At the RPBE level, a 4-atom Ta cluster on Al(111) (lowest form found, unreacted with the surface) (remark: the same calculation in r2SCAN+rVV10 missed its lab check; rests on an intact structure that is metastable against reacting with the surface) shows an average adatom–adatom binding energy per atom of the cluster, isolated-adatom reference (positive = attractive) of 1.68 eV, a single-atom removal energy, referenced to an isolated adatom on the surface of 1.81 eV, an E$_f$/atom, referenced to the bulk metal of 1.78 eV and an average energy per atom needed to remove all atoms of the cluster from the surface to vacuum as free atoms of 5.69 eV.
According to rev-vdW-DF2//r2SCAN+rVV10, the reaction N-H* + Mo(NtBu)2(NMe2)2 → N-Mo(NtBu)2(NMe2)* + HNMe2 (Mo(NtBu)2(NMe2)2 = bis(tert-butylimido)bis(dimethylamido)molybdenum) at a full inhibitor layer of butanal (bound by butanal → C4H8O*; 0.9 per nm²) on amorphous Si$_3$N$_4$ with 4.3×10¹⁴ cm⁻² NH$_2$ and 4.3×10¹⁴ cm⁻² NH (1.16 nm² periodic slab model) (remark: not checked against measurements; its edge-sharing tetrahedra may be unusually reactive; one patch of a glass that a learned potential made; the slab has a lower form) has a ΔE‡ relative to the separated reactants of -0.21 eV, an E$_{TS}$(inhibited) − E$_{TS}$(uninhibited), each at its best site of 0.02 eV, a ΔE$_{rxn}$ (separated reactants → adsorbed products) of -0.89 eV and an energy of the separated products relative to the separated reactants of -0.56 eV.
According to r2SCAN ΔSCF, an O atom (neighbours Ga at 1.81 Å (which has 4 O), Ga at 1.84 Å (4 O), In at 2.20 Å (6 O); 2.38 Å from the defect) at interstitial H (charge -1; as H on metal; nearest metals In at 1.7 Å, Ga at 2.5 Å, Ga at 2.6 Å, Ga at 3.3 Å and Ga at 3.3 Å) in amorphous In-Ga-Zn oxide (In:Ga:Zn = 2:2:1) (remark: not checked against measurements; a learned potential made the glass; the structure isn't a minimum in HSE06; usually not the lowest form at this charge; without the cell's charged background, about 0.2 eV higher per unit of positive charge) has a core-electron binding energy shift ΔCEBE of O 1s from the O mean in the defect-free film of -0.01 eV.
According to a collision-limit estimate on CCSD(T)//PBE0-D3(BJ) with Lindemann falloff, the gas-phase reaction CH2CHC(O)CHCHCCH → CH2CHCO + CHCHCCH (remark: not checked against measurements) has a log10 of the upper-bound first-order rate constant (s⁻¹) at 300 °C under 100 Pa of N$_2$ of -16.7.
According to scalar-relativistic Hartree-Fock, an isolated Fe⁰–Y⁰ atom pair (lowest-energy spin-unrestricted solution found) (remark: unlike r2SCAN's) has a difference between the numbers of majority- and minority-spin electrons at 0.3 Å of 3, a difference between the numbers of majority- and minority-spin electrons at 1.8 Å of 3 and a difference between the numbers of majority- and minority-spin electrons at 2 Å of 3.
At the ωB97M-V with measured sublimation enthalpies and rev-vdW-DF2's formation energy of the solid level, the reaction Pt(MeCp)(CH3)3(g) + 2 SiH3Cl(g) → PtSi(s) + cyclo[C(CH2)CHCHCHCH](g) + SiCl2(g) + 3/2 C2H4(g) + 5 H2(g) (remark: this method missed its lab check) shows a reaction enthalpy ΔH at T = 298 K of 0.78 eV.
According to r2SCAN on HSE06 geometries, the Fe interstitial paired with Ga at a substitutional site in c-Si (charge 0, spin 3/2, about C3v symmetry, nucleus: Si with 4 Si at 2.34 to 2.36 Å, 4.79 Å from the atom with the most spin, mean of 3 alike) has a spin density integrated over the atom's Voronoi cell of 0.005 electrons.
At the r2SCAN+rVV10 level, an adatom of H on the Se face on free-standing monolayer WSSe (Janus 2H) (remark: the same atoms are lower as another defect; such values missed their lab check) shows an E(+1/0) - E$_{VBM}$ of 0.68 eV, a donor ionization energy (+1/0) of 1.17 eV, a vacuum-referenced (+1/0) charge transition level of -4.98 eV, an acceptor ionization energy (0/-1) of 1.58 eV, an E$_{CBM}$ - E(0/-1) of 0.27 eV and a vacuum-referenced (0/-1) charge transition level of -4.09 eV.
At the RPBE at r2SCAN's lattice level, interstitial C paired with antisite C on the Si sublattice in 4H-SiC (4H polytype, charge +1, Cs symmetry, local vibrational mode: the 2nd highest of 7) shows a harmonic frequency ω of 1119 1/cm.
At the DFT-r2SCAN level, an O atom (bonded to 1 Ga and 2 Zn; 3.37 Å from the defect) at interstitial H (charge -1; as a hydroxyl; nearest metals Ga at 2.5 Å, Ga at 2.7 Å, In at 2.7 Å, Ga at 3.3 Å and Zn at 3.3 Å) in low-density a-InGaZnO$_4$ (ρ = 5.24 g/cm³) (remark: not checked against measurements; a learned potential made the glass; metals trap two of the electrons, and in HSE06 such forms are almost never as stable as charge +1; includes a lasting rearrangement of the glass; without the cell's charged background, about 0.2 eV higher per unit of positive charge; with the core hole its sign may differ) shows an O 1s binding energy shift in the initial-state approximation, relative to the O mean in the pristine film of -0.07 eV and an O 1s binding energy shift without final-state effects, relative to the same atom in the absence of the defect of -0.11 eV.
According to DFT-r2SCAN, substitutional Cu on the Zr site in amorphous Ni$_{50}$Zr$_{50}$ (sample mean, one value per site) (remark: this method missed its lab check; a learned potential made the glass; only 1 site gave a value; sites were chosen for an easy hop of the host's atom) has a difference in vacancy-mediated diffusion activation energy from Zr self-diffusion, taken as barrier difference less vacancy binding energy of 0.43 eV.
According to B2GP-PLYP-D3(BJ)//ωB97X-D3(BJ), electron-induced heterolytic cleavage of gas-phase CoS into the Co cation and the S anion (remark: not checked against measurements) has a thermodynamic energy threshold E$_{thr}$ at 0 K of 8.50 eV.
At the HSE06 on r2SCAN+rVV10 geometries level, Pca2₁ Hf$_{0.5}$Zr$_{0.5}$O$_2$ with 3.12% Ti on the cation sites (fully relaxed, one Zr$_{16}$Hf$_{15}$TiO$_{64}$ SQS, uniform shift-across (SA) switching path through Pbcm, O passing through the cation planes) (remark: not checked against measurements) shows a ferroelectric switching barrier of 172.6 meV per formula unit.
According to LAK on r2SCAN geometries, 3C-SiC (F-43m) with As on 1.56% of the C sites (7.6×10²⁰ cm⁻³) (periodic array of neutral dopants, at the undoped r2SCAN lattice, no spin-orbit coupling) (remark: the same calculation in HSE06 missed its lab check) has a rigid-band electron optical effective mass of the undoped host at equal carrier density of 0.352 m₀ and an unscreened plasma frequency ħω_p (rigid-band model of the undoped host, same electron density) of 1.72 eV.
At the r2SCAN+rVV10 level, a free-standing (100)-cut slab of Pbca TiO$_2$ (brookite) containing 6 layers of metal atoms (indexed in a 9.2 × 5.4 × 5.1 Å basis, double-sided replacement of oxygen with NH, 1 per side per 28 Å² cell) (remark: the same calculation in HSE06 missed its lab check; sensitive to the arrangement of H; the k-mesh can miss a band edge) shows a depth of the bulk valence band maximum below the average of the two surface vacuum levels of 6.96 eV.
At the DFT-PBEsol level, polar orthorhombic (Pca21) ZrO2 with Sc on 6.25% of the cation sites and compensating vacancies on 1.56% of the O sites ((001) film at +1% biaxial strain, one quasi-random Zr30Sc2O63 cell, uniform polarization reversal with oxygen crossing the cation planes, through Pbcm) (remark: the same calculation in r2SCAN+rVV10 missed its lab check; real films switch at far lower fields) shows an intrinsic switching field from the maximum slope of the energy path, forward of 15.1 MV/cm and an intrinsic E$_c$ from the steepest slope of the path (backward) of 14.8 MV/cm.
According to RPBE, a 5-atom Co cluster on bare TiN(111), ending in Ti (lowest form found, unreacted with the surface) (remark: the same calculation in r2SCAN+rVV10 missed its lab check; the slab's magnetism may be an artefact) has an average adatom–adatom binding energy per atom of the cluster, isolated-adatom reference (positive = attractive) of 0.21 eV, a single-atom removal energy, referenced to an isolated adatom on the surface of 0.47 eV, an E$_f$/atom, referenced to the bulk metal of 0.19 eV, an average energy per atom needed to remove all atoms of the cluster from the surface to vacuum as free atoms of 4.17 eV and an energy required to break up into separate 3- and 2-atom clusters on the surface of 0.64 eV.
According to DFT-HSE06, Mg on Zn's site next to a vacancy of Zn in wurtzite ZnO (P63mc) (charge -1, spin 1/2, about Cs symmetry, nucleus: O with 4 Zn at 1.96 to 1.99 Å, 3.01 Å from the atom with the most spin, mean of 2 alike) has a Fermi contact hyperfine coupling a$_{iso}$ of ¹⁷O of -4.23 MHz, a ¹⁷O anisotropic HFCC A$_{aniso}$ (A∥ = A$_{iso}$ + 2A_aniso) of -5.69 MHz, a ¹⁷O NQCC of -0.53 MHz, a quadrupolar asymmetry parameter η$_Q$ of 0.31, a spin density integrated over the atom's Voronoi cell of 0.030 electrons and an integrated s spin density inside the atomic PAW sphere of 0.001 electrons.
At the PBE0-D3(BJ)//ωB97X-D3(BJ) level, the gas-phase dissociation SnCl4(thf) → SnCl4 + THF (thf: tetrahydrofuran) (remark: not checked against measurements) shows a 0 K bond dissociation energy of 0.50 eV.
According to transition-state theory on HSE06-D3(BJ)//r2SCAN+rVV10, the reaction O-H* + Ru(EtCp)2 → O-Ru(EtCp)* + EtCpH (Ru(EtCp)2 = bis(ethylcyclopentadienyl)ruthenium) at a full inhibitor layer of (dimethylamino)dimethyl(3,3,3-trifluoropropyl)silane (bound by SiMe2(C2H4CF3)(NMe2) + H* → SiC5H10F3* + C2H7N; 0.7 per nm²) on amorphous SiO$_2$ with a methylated surface, used as a model of SiOCH, having 2.8 Si-CH$_3$ and 1.4 OH per square nanometer (at a gas pressure of 10 Pa, in a 1.45 nm² simulation cell) (remark: not checked against measurements; includes a rearrangement of the surface; one patch of a glass that a learned potential made; the slab may have a lower form; with estimated vibrations) has an Arrhenius activation energy for desorption of the gaseous product at 250 °C of 1.20 eV and a log10 of the desorption rate constant of the gaseous product in s⁻¹ at 250 °C of 7.7.
At the scalar-relativistic CCSD(T) level, an isolated pair of neutral Ar and Ag atoms (lowest electronic state found, head-on collision, by centre-of-mass energy) (remark: not checked against measurements) shows a minimum approach distance at an energy of 1000 eV of 0.578 Å and a minimum approach distance at an energy of 3000 eV of 0.3925 Å.
According to scalar-relativistic LDA, an isolated V⁰–Pd⁰ atom pair (lowest electronic state found, relative to the separated-atom limit) (remark: not checked against measurements) has a pair potential V(r) at r = 0.6 Å of 979.9 eV, a pair potential V(r) at r = 0.7 Å of 540.2 eV, a pair potential V(r) at r = 0.8 Å of 307.6 eV, a pair potential V(r) at r = 0.9 Å of 181.9 eV, a pair potential V(r) at r = 1 Å of 109.8 eV and a pair potential V(r) at r = 1.1 Å of 65.99 eV.
At the ωB97X-D3(BJ) level, the protonolysis reaction NbCl$_5$(g) + HCOOH(g) → Nb(HCOO)Cl$_4$(g) + HCl(g) shows a length of the reacting Nb–Cl bond in the first reactant of 2.30 Å, a Mayer bond order of the reacting Nb-Cl bond in the first reactant of 1.13, a Hirshfeld partial charge on the Nb atom of the first reactant of 0.74 e, a H–O interatomic distance for the bond undergoing reaction in the second reactant of 0.97 Å and a Mayer bond order of the second reactant's reacting hydrogen–oxygen bond of 0.95.
According to DFT-PBEsol, w-AlN:Gd with Gd at 8.33% of cation sites ((0001) film, ε$_{xx}$ = ε$_{yy}$ = 0%, single SQS cell (Al$_{44}$Gd$_4$N$_{48}$)) (remark: not checked against measurements) has a lattice constant a of 3.176 Å and a c-axis lattice constant of 5.039 Å.